Compound & Space group & Method & Result \\
\hline
Y$_3$Rh$_2$PtIn$_3$ & P$\bar{6}$2m & r²SCAN & mean Bader effective charge Q$_B$ of Y 1.68 e; mean Bader effective charge Q$_B$ of Rh -1.67 e; mean Bader effective charge Q$_B$ of Pt -1.65 e; mean Bader effective charge Q$_B$ of In -0.02 e \\
Ta$_5$W$_4$Zn & P4/mmm & r²SCAN & mean Bader effective charge Q$_B$ of Ta 0.72 e; mean Bader effective charge Q$_B$ of W -0.73 e; mean Bader effective charge Q$_B$ of Zn -0.67 e \\
Bi14MoO24 & P1 & r²SCAN & mean Bader effective charge Q$_B$ of Bi 1.92 e; mean Bader effective charge Q$_B$ of Mo 2.64 e; mean Bader effective charge Q$_B$ of O -1.23 e \\
La$_5$Os$_2$O$_{12}$ & C2/m & r²SCAN & mean Bader effective charge Q$_B$ of La 2.15 e; mean Bader effective charge Q$_B$ of Os 2.06 e; mean Bader effective charge Q$_B$ of O -1.24 e \\
Ce2TcNi3Si4 & P-4m2 & r²SCAN & mean Bader effective charge Q$_B$ of Ce 1.52 e; mean Bader effective charge Q$_B$ of Tc -0.75 e; mean Bader effective charge Q$_B$ of Ni -0.72 e; mean Bader effective charge Q$_B$ of Si -0.03 e \\
HfTiZnAl & P4mm & r²SCAN & mean Bader effective charge Q$_B$ of Hf 0.75 e; mean Bader effective charge Q$_B$ of Ti 0.94 e; mean Bader effective charge Q$_B$ of Zn -0.96 e; mean Bader effective charge Q$_B$ of Al -0.73 e \\
V$_3$As$_2$ & C2/m & r²SCAN & mean Bader effective charge Q$_B$ of V 0.91 e; mean Bader effective charge Q$_B$ of As -1.37 e \\
C$_{10}$H$_{12}$CoN$_2$O$_8$P$_2$ & P$\bar{1}$ & r²SCAN+rVV10 & mean Bader effective charge Q$_B$ of N -1.33 e; mean Bader effective charge Q$_B$ of H 0.29 e; mean Bader effective charge Q$_B$ of Co 1.42 e; mean Bader effective charge Q$_B$ of C 0.20 e; mean Bader effective charge Q$_B$ of P 3.88 e; mean Bader effective charge Q$_B$ of O -1.50 e \\
CaNiGe & I4$_1$md & r²SCAN & mean Bader effective charge Q$_B$ of Ca 1.40 e; mean Bader effective charge Q$_B$ of Ni -0.64 e; mean Bader effective charge Q$_B$ of Ge -0.76 e \\
SrNi$_2$Ga$_5$ & Immm & r²SCAN & mean Bader effective charge Q$_B$ of Sr 1.37 e; mean Bader effective charge Q$_B$ of Ni -0.69 e; mean Bader effective charge Q$_B$ of Ga 0.00 e \\
Na2Ni3(PO4)2(OH)2 & C2/m & r²SCAN+U & mean Bader effective charge Q$_B$ of Na 0.90 e; mean Bader effective charge Q$_B$ of Ni 1.38 e; mean Bader effective charge Q$_B$ of H 0.64 e; mean Bader effective charge Q$_B$ of P 3.85 e; mean Bader effective charge Q$_B$ of O -1.49 e \\
Ag$_3$In$_2$Sn & Cmcm & r²SCAN & mean Bader effective charge Q$_B$ of Ag -0.30 e; mean Bader effective charge Q$_B$ of In 0.35 e; mean Bader effective charge Q$_B$ of Sn 0.20 e \\
Ti4V3 & P21/m & r²SCAN & mean Bader effective charge Q$_B$ of Ti 0.48 e; mean Bader effective charge Q$_B$ of V -0.64 e \\
Cu$_2$AgZn & Pmmn & r²SCAN & mean Bader effective charge Q$_B$ of Cu -0.01 e; mean Bader effective charge Q$_B$ of Ag -0.26 e; mean Bader effective charge Q$_B$ of Zn 0.28 e \\
Nb2Mo4Zn3C3 & C2/c & r²SCAN & mean Bader effective charge Q$_B$ of Nb 1.34 e; mean Bader effective charge Q$_B$ of Mo 0.73 e; mean Bader effective charge Q$_B$ of Zn -0.28 e; mean Bader effective charge Q$_B$ of C -1.58 e \\
FeV$_3$S$_6$ & P6$_3$22 & r²SCAN & mean Bader effective charge Q$_B$ of Fe 1.12 e; mean Bader effective charge Q$_B$ of V 1.45 e; mean Bader effective charge Q$_B$ of S -0.91 e \\